compound & space group & theory & result \\
\hline
tetragonal Pt$_{5}$Sn$_{2}$ & P4/mmm, tetragonal & PBEsol & elastic constant C33 253.7 GPa; elastic constant C44 82.19 GPa; Poisson's ratio (Hill average) 0.346; longitudinal speed of sound in a polycrystal 4.176 km/s; transverse speed of sound in a polycrystal 2.026 km/s; elastic Debye temperature 261.9 K \\
tetragonal Au$_{2}$CuPbTe$_{4}$ & I$\bar{4}$2m, tetragonal & PBEsol & elastic constant C33 62.32 GPa; elastic constant C44 16.88 GPa; Poisson's ratio (Hill average) 0.402; longitudinal speed of sound in a polycrystal 2.964 km/s; transverse speed of sound in a polycrystal 1.198 km/s; elastic Debye temperature 129.4 K \\
trigonal Mo$_{2}$SSe$_{3}$ & P3m1, trigonal & rev-vdW-DF2 & elastic constant C33 51.39 GPa; elastic constant C44 17.33 GPa; Poisson's ratio (Hill average) 0.212 \\
tetragonal TiNbGa$_{2}$As$_{2}$ & P4mm, tetragonal & r2SCAN & elastic constant C33 214.2 GPa; elastic constant C44 42.90 GPa; Poisson's ratio (Hill average) 0.279; longitudinal speed of sound in a polycrystal 5.471 km/s; transverse speed of sound in a polycrystal 3.031 km/s; elastic Debye temperature 391.5 K \\